At the DFT (r2SCAN) level, Hf2WRu3Si3 (space group Amm2) shows an energy of formation of -0.75 eV per atom.